At the DFT-PBEsol level, VSrO3 (No. 221) (fixed SrMoO3 cell) shows a computed bandgap energy of 0.00 eV.

According to DFT-r2SCAN, Zr2WMo3N6 (P3m1) (-1% biaxial strain in the (11-20) plane) has a computed bandgap energy of 0.00 eV.

According to DFT-PBEsol, ordered SnGe0.5Si1.5N4 (No. 6) (-1% (001) biaxial strain) has a computed bandgap energy of 1.99 eV.

At the TASK level, ordered Sr0.5Ca0.5MgH4 (No. 164) (fixed SrMg2FeH8 cell) shows a computed bandgap energy of 1.66 eV.

According to DFT (LDA), HfSrP2 (No. 166) (at a pressure of 1 GPa) has a computed bandgap energy of 0.00 eV.

According to DFT (LDA), GaScYN3 (No. 107) (fixed YScAlN3 cell) has a computed bandgap energy of 0.37 eV.

At the B3LYP level, Ti2LuCsO6 (No. 38) (at a pressure of 1.5 GPa) shows a computed bandgap energy of 4.13 eV.

Experimentally, AuCs (Pm-3m) has an optical gap of 2.6 eV (CsCl type, 298 K). At the PBE0 level, AuCs (No. 221) shows a computed bandgap energy of 1.70 eV.